Simulation summary

formula  space group  system  method  remark  result
CdRuNi2C  P4/mmm, #123  -  WC  -  density of states within about 0.2 eV of the Fermi level 0.442 states/eV per atom
TiTaFeCo  F-43m  -3% biaxial strain in the (001) plane  mBEEF  -  density of states within about 0.2 eV of the Fermi level 0.639 states/eV per atom; mean Fermi velocity 3.433 10⁵ m/s; spin polarisation near the Fermi level 53.67 %; largest spin moment on one atom 1.350 μB
YNi3B2  P6/mmm, #191  -  DFT-r2SCAN  -  density of states within about 0.2 eV of the Fermi level 0.572 states/eV per atom; shear modulus (Hill average) 96.23 GPa; Young's modulus (Hill average) 248.8 GPa; elastic constant C11 309.2 GPa; elastic constant C12 132.0 GPa; elastic constant C13 154.8 GPa
CoCu4Al5  C2/m  -  DFT-r2SCAN  -  density of states within about 0.2 eV of the Fermi level 0.317 states/eV per atom; shear modulus (Hill average) 77.62 GPa; Young's modulus (Hill average) 195.4 GPa; Poisson's ratio (Hill average) 0.259; longitudinal speed of sound in a polycrystal 6.547 km/s; transverse speed of sound in a polycrystal 3.734 km/s
RuZrTaN2  R3m, #160  -  DFT (LDA)  -  density of states within about 0.2 eV of the Fermi level 0.565 states/eV per atom
CrMnCo4Al2  R-3m, #166  -  HSE12  -  density of states within about 0.2 eV of the Fermi level 0.434 states/eV per atom; spin polarisation near the Fermi level -45.77 %; largest spin moment on one atom 3.654 μB
Zr2Fe2RhPdAl2  P-4m2, #115  same cell size and shape as Ti2Fe2RhPdAl2  DFT-PBEsol  -  density of states within about 0.2 eV of the Fermi level 0.465 states/eV per atom
Lu3PdNi2  P4/mmm, #123  -  r²SCAN+rVV10  -  density of states within about 0.2 eV of the Fermi level 0.531 states/eV per atom
TaIr3  I4/mmm  -  DFT-r2SCAN  -  density of states within about 0.2 eV of the Fermi level 0.513 states/eV per atom; shear modulus (Hill average) 209.8 GPa; Young's modulus (Hill average) 523.6 GPa; energy relative to the Pm-3m structure 78.95 meV/atom; Poisson's ratio (Hill average) 0.247; longitudinal speed of sound in a polycrystal 5.436 km/s
BaSn5  P6/mmm  -  WC  doubtful  density of states within about 0.2 eV of the Fermi level 0.421 states/eV per atom
Ga2B2N3Sb  R3m, #160  -  rev-vdW-DF2  -  density of states within about 0.2 eV of the Fermi level 0.115 states/eV per atom
Co2NiGa3  P4/mmm, #123  -1.5% isotropic strain within the (001) plane  LAK  -  density of states within about 0.2 eV of the Fermi level 0.307 states/eV per atom
L12 Pt3Al  -  -2% isotropic strain within the (111) plane  LAK  -  density of states within about 0.2 eV of the Fermi level 0.646 states/eV per atom; mean Fermi velocity 3.981 10⁵ m/s; energy relative to the unstrained cell 15.58 meV/atom; mean in-plane stress, positive in tension -8.732 GPa
GaSbSe2Te  P3m1  -  DFT (LDA)  -  density of states within about 0.2 eV of the Fermi level 0.127 states/eV per atom
PtCo2CuAl4  R-3m, #166  -  DFT-PBEsol  -  density of states within about 0.2 eV of the Fermi level 0.333 states/eV per atom
Mo2CoGe  F-43m, #216  -  DFT-r2SCAN  -  density of states within about 0.2 eV of the Fermi level 0.601 states/eV per atom; mean Fermi velocity 3.379 10⁵ m/s; spin polarisation near the Fermi level 33.20 %; largest spin moment on one atom 1.294 μB
Y2Pt2Ga3  C2/m, #12  -  rVV10  -  density of states within about 0.2 eV of the Fermi level 0.625 states/eV per atom
Mn4GaPb3  R3, #146  -  DFT-r2SCAN  -  density of states within about 0.2 eV of the Fermi level 0.539 states/eV per atom; spin polarisation near the Fermi level -26.63 %; largest spin moment on one atom 4.021 μB
CoNi5Ti  I4mm  -  DFT (LDA)  -  density of states within about 0.2 eV of the Fermi level 1.502 states/eV per atom; spin polarisation near the Fermi level -53.85 %; largest spin moment on one atom 1.572 μB
VRe7  P4/mmm  -  vdW-DF-cx  -  density of states within about 0.2 eV of the Fermi level 0.921 states/eV per atom
Al5P4As  R-3m  -  TM  -  density of states within about 0.2 eV of the Fermi level 0.283 states/eV per atom
Ca3ZnO  Pm-3m, #221  -1% isotropic strain within the (110) plane  DFT (LDA)  -  density of states within about 0.2 eV of the Fermi level 0.761 states/eV per atom; energy relative to the unstrained cell 1.575 meV/atom; mean in-plane stress, positive in tension -1.174 GPa
CaPt2GaSn  P4/nmm, #129  -  N12-SX  -  density of states within about 0.2 eV of the Fermi level 0.449 states/eV per atom
In3Ag2Co2Sb3  P3m1, #156  under 2 GPa pressure  DFT-PBEsol  -  density of states within about 0.2 eV of the Fermi level 0.522 states/eV per atom
FePt2Co  Pmmm, #47  -  vdW-DF-cx  -  density of states within about 0.2 eV of the Fermi level 1.041 states/eV per atom; mean Fermi velocity 2.989 10⁵ m/s; spin polarisation near the Fermi level -61.99 %; largest spin moment on one atom 2.986 μB
RuRhPtAl  F-43m, #216  same cell size and shape as RuCoPtAl  DFT-r2SCAN  -  density of states within about 0.2 eV of the Fermi level 1.339 states/eV per atom; mean Fermi velocity 2.297 10⁵ m/s
CoNiCu4Al4  Cm, #8  -  AM05  -  density of states within about 0.2 eV of the Fermi level 0.539 states/eV per atom
Ta4VMn5  P4/mmm, #123  +2% equibiaxial strain in (001), other strain components zero  DFT-PBEsol  -  density of states within about 0.2 eV of the Fermi level 0.336 states/eV per atom; energy relative to the unstrained cell 20.22 meV/atom; mean in-plane stress, positive in tension 11.53 GPa
TaRu4Au  F-43m, #216  same cell size and shape as TaFe4Au  WC  -  density of states within about 0.2 eV of the Fermi level 1.000 states/eV per atom
Fe6Ga2N  P4/mmm, #123  +2.4% isotropic strain within the (001) plane  DFT-r2SCAN  -  density of states within about 0.2 eV of the Fermi level 0.661 states/eV per atom; spin polarisation near the Fermi level -53.53 %; largest spin moment on one atom 2.718 μB
Ti5Si  Cmmm, #65  under 5 GPa pressure  DFT-PBEsol  -  density of states within about 0.2 eV of the Fermi level 1.284 states/eV per atom; enthalpy relative to the R32 structure 14.57 meV/atom
LaNi  Cmcm, #63  +1% isotropic strain within the (001) plane  DFT-r2SCAN  -  density of states within about 0.2 eV of the Fermi level 0.841 states/eV per atom; mean Fermi velocity 3.945 10⁵ m/s; energy relative to the unstrained cell 0.698 meV/atom; mean in-plane stress, positive in tension 0.432 GPa